First-principles data

compound; space group; system; theory; remark; result
first-order saddle point on the gas-phase protolysis pathway from MoBr4 + N2H4 to Mo(NH2NH)Br3 + HBr; -; along the triplet reaction path; ωB97X-D3(BJ); -; "bond-forming H···Br distance 1.48 angstrom; Mayer bond order of the incipient H···Br bond 0.83"
a perfect crystal of fcc Au; -; pulled normal to (111) at 0 K with the lateral lattice held and no shear, in its smallest cell, which allows no slip, tension positive; DFT-r2SCAN; -; "normal stress σ at a strain of 16.5% 12.9 GPa; normal stress σ at a strain of 17.25% 12.9 GPa; normal stress σ at a strain of 18% 12.8 GPa; normal stress σ at a strain of 21% 12.0 GPa; normal stress σ at a strain of 24% 10.2 GPa"
clean β-Si3N4(10-10) slab; -; "surface Si atom (bonded to 3 N, and to O of the adsorbate; 0.3 Å above the adsorbate-free surface's top heavy atom; one of 2 alike) beside reacted acetylacetone (enol) (split into C5H7O2 (on Si) and H (on N)), adsorbed at an areal density of 0.76/nm²"; r2SCAN on r2SCAN+rVV10 geometries; other products may be lower; "ground-state Bader charge of Si 3.12 e; Bader charge on Si in the core-hole state, including the charge of the hole 3.17 e; range of initial-state Si 2p3/2 core-level shifts among like atoms (max − min) 0.08 eV"
one excess H2O in molecular or dissociated (2 OH) form in a-InGaZnO (In/Ga/Zn = 1/4/1); -; average over sites bordering voids, Fermi level at the conduction band minimum, vs water vapour; DFT-HSE06; "a learned potential made the glass; not checked against measurements, and a related check on crystals missed; without dispersion"; "formation energy for the two-OH form at charge 0 -0.47 eV; defect formation energy in charge state 0, molecular (undissociated) form -0.17 eV"
single Ag adatom on NH-covered TiN(111) (θ_NH = 1 ML, occupying the next N layer's sites); -; -; transition-state theory on rev-vdW-DF2 with r2SCAN+rVV10's prefactor; "the same calculation in r2SCAN+rVV10 missed its lab check on barriers; an idealized termination; only a scale, as the barrier is under 3 kT"; "hopping rate per path in the easiest direction at 25 °C 2.7e+11 s⁻¹; hopping rate per path in the easiest direction at 100 °C 3.2e+11 s⁻¹; hopping rate per path in the easiest direction at 250 °C 3.9e+11 s⁻¹; hopping rate per path in the easiest direction at 400 °C 4.3e+11 s⁻¹"
amorphous In-Ga oxide (In:Ga = 1:1); -; "In atom (bonded to 5 O; 3.20 Å from the defect) at an O vacancy holding two H (charge 0; as two H on metals; the missing O was bonded to 3 Ga; nearest metals Ga at 1.6 Å, Ga at 2.1 Å, Ga at 2.4 Å, In at 3.3 Å and Ga at 3.4 Å)"; DFT-r2SCAN; "such values missed their lab check, which had only other elements; a learned potential made the glass; includes a lasting rearrangement of the glass"; "¹¹⁵In quadrupolar coupling constant C_Q -277 MHz; η (EFG) 0.09"
CoPtO2 (platinum cobaltate); R-3m; -; r2SCAN+SOC + Boltzmann transport; the same calculation in r2SCAN missed its lab check; "electron mean free path λ along a at 295 K, from the ρλ product and the phonon-limited resistivity 68.4 nm; electron mean free path in the c direction at 295 K, as the ρλ product over the electron-phonon resistivity 67.8 nm; current-weighted electron mean free path along the a axis at 295 K 68.8 nm; current-weighted average electronic mean free path in the c direction at 295 K 68.3 nm"
a single Nb adatom at an A step (with a square microfacet) of Co(0001); -; -; RPBE; the same calculation in r2SCAN+rVV10 missed its lab check on barriers; "activation energy for adatom hopping on the upper terrace 0.247 eV; barrier to adatom hopping along the ascending step edge, on the lower terrace side 0.362 eV; step-down diffusion barrier via the hopping mechanism, relative to the upper-edge site 0.860 eV; ESB for a descending hop (descent transition state relative to terrace transition state) 0.956 eV; downhill exchange barrier at the step, from the upper edge 0.183 eV; Ehrlich-Schwoebel (ES) barrier, exchange mechanism, as descent saddle minus terrace saddle 0.279 eV"
clean InAs(110) surface; -; "reaction Si2H6(g) → SiH3* + SiH3* (dissociative adsorption; SiH3 goes to the In atom and SiH3 to the As atom) at two bonded surface atoms (bare In and bare As), 1.57 nm² supercell"; rev-vdW-DF2//r2SCAN+rVV10; not checked against measurements; "pre-reaction adsorption energy, negative when bound -0.48 eV; reaction energy relative to the separated reactants -0.78 eV"
aminated m-HfO2(001) (bridging NH2: 3.8 nm⁻², bridging OH: 3.8 nm⁻²); -; band of the antisymmetric deformation of CH3 bonded to Si (6 modes per cell) at the reacting site after the step N-H* + SiMe3(NMe2) → N-SiMe3* + HNMe2, 1.1 nm² surface cell; rev-vdW-DF2; "not checked against measurements; the product may have lower forms"; infrared intensity I⊥ (per cell, field perpendicular to the surface plane) 5.5 km/mol
loss of one H atom from adsorbed CH2NH to the surface, forming CHNH* and H*, on Al-terminated NiAl(100); -; -; harmonic transition-state theory on rev-vdW-DF2; this method missed its lab check on barriers; "base-10 logarithm of the forward reaction rate constant in s⁻¹ at 200 °C 6.4; base-10 logarithm of the forward reaction rate constant in s⁻¹ at 300 °C 7.6; base-10 logarithm of the forward reaction rate constant in s⁻¹ at 400 °C 8.5; 300 °C reverse rate constant per site at unit coverages, log10(k/s⁻¹) 4.2; log10 of the reaction probability per incident gas molecule at 300 °C 0.0"
4H-SiC; P63mc; B on Si's site next to Cl on C's site, 4H polytype, charge +1, spin 1/2, on the hexagonal site of C and the quasi-cubic site of Si, about C1 symmetry, nucleus: B with 3 C at 1.64 to 1.65 Å, part of the defect, 3.96 Å from the atom with the most spin; DFT-HSE06; in a test radical the isotropic part was over 25% off the all-electron value; "principal ¹¹B hyperfine coupling constant of smallest magnitude 0.94 MHz; intermediate-magnitude principal value of the ¹¹B hyperfine tensor 1.15 MHz; ¹¹B hyperfine tensor eigenvalue of largest magnitude 5.35 MHz; core-polarization correction to the ¹¹B Fermi-contact hyperfine coupling -1.82 MHz"
perovskite superlattice with BaTiO3 and BaZrO3 layered parallel to the (110) plane; -; alternating 2 and 2 cation planes, zero stress; DFT-PBEsol; not checked against measurements; formation energy relative to 0.5 perovskite BaTiO3 + 0.5 perovskite BaZrO3 23.5 meV per formula unit
vitreous Ga2O3; -; one triplet O2 molecule, energetically preferred site in one glass model, centered 2.08 Å from the nearest atom of the unperturbed network, closest approach O–O at 2.57 Å, guest at rest; r2SCAN+rVV10; "a learned potential made the glass; the search can miss sites where the gas takes an electron or reacts"; "rigid-host harmonic ω_max of the guest 1610 cm^-1; 2nd highest harmonic frequency from the guest-only partial Hessian 260 cm^-1; 3rd highest harmonic frequency of the guest (host atoms fixed) 240 cm^-1; 4th highest harmonic eigenfrequency of the guest with the glass immobilised 160 cm^-1; 5th highest harmonic eigenfrequency of the guest with the glass immobilised 150 cm^-1; 6th highest harmonic eigenfrequency of the guest with the glass immobilised 110 cm^-1"
Si-doped cubic BN (F-43m) with 3.12% of the N sites substituted (2.7×10²¹ cm⁻³); -; neutral dopants in a periodic supercell, lattice constants fixed at the undoped r2SCAN values, 3m site symmetry, without SOC; TASK on r2SCAN geometries; "not checked against measurements; another form is close in energy, and other methods may prefer it; one dopant per cell can't show mixed charge states"; host-band free-carrier density normalised to the dopant density 0.00
sphalerite zinc telluride; -; V_Zn, defect charge -2, concentration 1e20 cm⁻³, carrier-phonon scattering not included; r2SCAN + T-matrix and Boltzmann transport; "this method missed its lab check on dopants that give free carriers; the defect's scattering is probably a little low; a lower structure may have been missed; this charge state may not be the stable one"; "⟨τph-def⁻¹⟩ at 0.5 THz 0.29 ns⁻¹; ⟨τph-def⁻¹⟩ at 1 THz 6.4 ns⁻¹; ⟨τph-def⁻¹⟩ at 1.5 THz 32 ns⁻¹; ⟨τph-def⁻¹⟩ at 2 THz 50 ns⁻¹"